DFT results

LAK + Landauer transport predicts that the Σ19 (532)[-111] symmetric tilt grain boundary in CsCl-type RuAl (remark: the same calculation in r2SCAN missed its lab check on pure metals' clean boundaries) has a specific resistance of 0.892 fΩ m², a mean electron reflection probability of 54.9 % and a Landauer conductance per area of 0.6152 ×10¹⁵ S/m². r²SCAN + Landauer transport gives the Σ59 (553)[1-10] symmetric tilt grain boundary in fluorite NiSi2 (remark: this method missed its lab check on pure metals' clean boundaries) a specific resistance of 3.49 fΩ m², a mean electron reflection probability of 66.4 % and a Landauer conductance per area of 0.1904 ×10¹⁵ S/m². PBEsol + Landauer transport predicts that the Ti/Mo interface with (0001)_hcp ∥ (110)_bcc (listed from the bottom up, matched at 14:15 surface cells, strained by up to 0.7%, close-packed rows parallel) (remark: the same calculation in r2SCAN missed its lab check; an idealized interface; may not be converged; its magnetic state is unsure) has a specific resistance of 2.32 fΩ m², a mean electron reflection probability (incident from the lower Ti) of 59.4 %, a mean electron reflection probability (incident from the upper Mo) of 75.7 % and a Landauer conductance per area of 0.2909 ×10¹⁵ S/m². LAK + Landauer transport predicts that the Σ11 (441)/(-2-25)[1-10] asymmetric tilt grain boundary in CsCl-type NiAl (remark: the same calculation in r2SCAN missed its lab check on pure metals' clean boundaries) has a specific resistance of 0.787 fΩ m², a mean electron reflection probability (incident from the (441) grain) of 45.2 %, a mean electron reflection probability (incident from the (-2-25) grain) of 44.5 % and a Landauer conductance per area of 0.5700 ×10¹⁵ S/m². PBEsol + Landauer transport predicts that the Σ5 (310)[001] symmetric tilt grain boundary in bcc Ta (remark: the same calculation in r2SCAN missed its lab check) has a specific resistance of 1.22 fΩ m², a mean electron reflection probability of 68.8 % and a Landauer conductance per area of 0.5640 ×10¹⁵ S/m². PBEsol + Landauer transport predicts that the Σ99 (771)[1-10] symmetric tilt grain boundary in rock-salt TiN (remark: the same calculation in r2SCAN missed its lab check on pure metals' clean boundaries; a lower structure may exist) has a specific resistance of 0.491 fΩ m², a mean electron reflection probability of 38.3 % and a Landauer conductance per area of 0.7794 ×10¹⁵ S/m². LAK + Landauer transport gives the asymmetric 61.9° grain boundary (1 -5 5)/(-7 -1 1) (Σ17) in CsCl-type OsAl (remark: the same calculation in r2SCAN missed its lab check on pure metals' clean boundaries; a form of nearly equal energy has another resistance) a specific resistance of 2.05 fΩ m², a mean electron reflection probability (incident from the (1 -5 5) grain) of 73.6 %, a mean electron reflection probability (incident from the (-7 -1 1) grain) of 71.9 % and a Landauer conductance per area of 0.3552 ×10¹⁵ S/m². LAK + Landauer transport gives the fcc Au Σ5(210)[001] symmetric tilt grain boundary (remark: the same calculation in r2SCAN missed its lab check) a specific resistance of 0.240 fΩ m², a mean electron reflection probability of 17.7 % and a Landauer conductance per area of 0.7363 ×10¹⁵ S/m². r²SCAN + Landauer transport gives the C54 TiSi2(001) / about 5 Å of melt-quenched TaN / C54 TiSi2(001) junction (mean of 3 small samples, listed from the bottom up, close-packed rows parallel, with a the shortest axis and c the longest) (remark: this method missed its lab check on sharp joins of pure metals; a learned potential made the glass; the film is partly ordered; the film has reacted with the leads) a specific resistance of 4.01 fΩ m². PBEsol with spin–orbit coupling + Landauer transport gives the asymmetric 27.8° grain boundary (2 -8 7)/(-10 4 1) (Σ13) in fluorite AuAl2 (remark: the same calculation in r2SCAN missed its lab check on pure metals' clean boundaries; may depend on the cell's size; may not be converged) a specific resistance of 1.16 fΩ m², a mean electron reflection probability (incident from the (2 -8 7) grain) of 44.0 %, a mean electron reflection probability (incident from the (-10 4 1) grain) of 43.4 % and a Landauer conductance per area of 0.3755 ×10¹⁵ S/m². PBEsol + Landauer transport gives the Σ11 (995)/(-3 -3 13)[1-10] asymmetric tilt grain boundary in fcc Cu (remark: the same calculation in r2SCAN missed its lab check; may depend on the cell's size; the boundary changed form in its last relaxation) a specific resistance of 0.155 fΩ m², a mean electron reflection probability of 15.0 % and a Landauer conductance per area of 0.9649 ×10¹⁵ S/m². PBEsol + Landauer transport gives a stack of C11b MoSi2(110) (bottom), 7 atomic layers of Ti-terminated rocksalt TiN(111) (middle) and C11b MoSi2(110) (top) (listed from the bottom up, matched at 3:7:3 surface cells, strained by up to 0.8%, each crystal's close-packed rows turned from the last one's by 19° then 19°) (remark: the same calculation in r2SCAN missed its lab check on sharp joins of pure metals; an idealized interface; sensitive to the cell, as the crystal has few channels) a specific resistance of 9.87 fΩ m², a mean electron reflection probability of 53.9 % and a Landauer conductance per area of 0.05468 ×10¹⁵ S/m².